{"compound": "VHI", "space_group": "P6_3/mmc", "system": "6 GPa", "method": "GGA-PBE", "V/N [Å3/atom]": 20.9}
{"compound": "KBiHf2O6", "space_group": "Amm2", "system": "+1.5% biaxial strain in the (001) plane", "method": "GGA-PBE", "a-axis length [Å]": 8.427, "unit-cell parameter b [Å]": 5.899, "length of lattice vector c [Å]": 5.896, "ρ_calc [g cm⁻³]": 7.943, "mean nearest-neighbor separation [Å]": 2.157, "shortest K–X distance (X in the first shell) [Å]": 2.908}
{"compound": "sodium vanadium phosphide (Na3VP2)", "space_group": "Ibam", "method": "GGA-PBE", "formation energy [eV atom⁻¹]": -0.44}
{"compound": "Fe2Co2BC", "space_group": "Pm", "system": "[100] axis strained uniaxially by +3%", "method": "PET-OMat-S (machine-learned potential)", "ΔE vs. the undeformed cell [meV atom⁻¹]": 4.354, "longitudinal stress in uniaxial tension (+) or compression (−) [GPa]": 4.570}